MgCo3MnO8 [#5] was studied in HSE06, where its theoretical Eg^dir equals 2.47 eV.
Within r²SCAN+rVV10, CuGaICl3 [#1] is found to have an electron effective mass me* at 11° to [110] of 0.40 m_0, a me* at 11° from the ab-plane normal of 0.59 m_0 and a [1−10]-direction electron mass of 0.71 m_0.